We ran SevenNet-0 (machine-learned potential) on Mg2O3Zn in P-3m1, trigonal (-1% uniaxial strain along [0001]) (remark: without LO-TO splitting) and found that its highest-frequency Γ mode without LO–TO splitting is 597 1/cm.

When strontium chromate in I4_1/amd, tetragonal (on the lattice of CaCrO4) is calculated with HSE06 hybrid DFT, the calculated smallest valence-to-conduction band gap at the same k-point is 3.755 eV.

We ran MACE-MPA-0+D3(BJ) (machine-learned potential) on ordered Ge0.5Si2.5N4 in Pm, monoclinic and found that its V/N is 10.7 Å3/atom.

We ran CHGNet 0.3.0 (machine-learned potential) on ordered Hf0.5Ti0.5O2 in Pmn2_1, orthorhombic and found that its V/N is 17.9 Å3/atom.

When MnP-type nickel monosilicide (+1% uniaxial strain along [010]) is calculated with GFN1-xTB (tight binding) (remark: doubtful: it relaxed to a cell whose proportions differ from the given one's by over 8%), the ΔE vs. the undeformed cell is 0.367 meV/atom and the axial stress under uniaxial loading (tensile positive) is 0.478 GPa.

When arsenic triselenide in R-3m, rhombohedral is calculated with PBE+D3, the formation energy from the elements is -0.14 eV atom⁻¹. Experimentally, As2Se3 (phase not stated) has a formation enthalpy of -102.51 kJ/mol, or -0.21249 eV/atom (single crystal, 298.15 K).

When Hf2KO6Y in P4/mmm, tetragonal is calculated with r2SCAN meta-GGA, the calculated smallest valence-to-conduction band gap at the same k-point is 3.967 eV.

We ran PET-OMat-S (machine-learned potential) on lithium cobalt phosphate in R-3, rhombohedral (remark: doubtful: it includes the strain energy of another functional's geometry) and found that its energy difference ΔE with respect to the Pnma phase is 24.97 meV/atom.

When ordered Cd0.2Zn0.8Te in R3m, rhombohedral is calculated with Stillinger-Weber (force field), the elastic stiffness c44 is 17.44 GPa.

When Cd2IP in R3m, rhombohedral is calculated with DFT-LDA, the lowest ω_opt(Γ) (< 0 if imaginary) is 30.42 1/cm.

We ran PBE+U on Ba3MnTa2O9 in P-3m1 and found that its highest spin magnetic moment among all atomic sites is 4.600 Bohr magnetons.

We ran PBE+U on MnO6SnV2 in P2_1/m, monoclinic and found that its unit cell dimension a is 5.233 angstrom, its unit cell dimension b is 7.805 angstrom, its unit-cell parameter c is 5.418 angstrom and its cell angle beta (conventional cell) is 90.20 degrees.

When HNaO5Zr2 in Cm, monoclinic is calculated with PBE+D3(BJ) (remark: doubtful), the directionally averaged hole effective mass (harmonic mean) is 1.586 m_e.

We ran DFT (PBEsol) on IrO4Ti in Cmmm, orthorhombic (+0.5% uniaxial strain along [001]) and found that its V/N is 10.6 Å3/atom.

When La2YLuO6 in P3m1 (-2% biaxial strain in the (0001) plane) is calculated with r2SCAN meta-GGA, the conduction-band effective mass is 1.53 m_e.

We ran rigid-ion Morse (force field) on ZrO2 in P42/nmc (+3% biaxial strain in the (110) plane) (remark: doubtful) and found that its ΔE vs. the undeformed cell is 43.29 meV/atom and its avg. in-plane stress (+ = tension) is 19.86 GPa.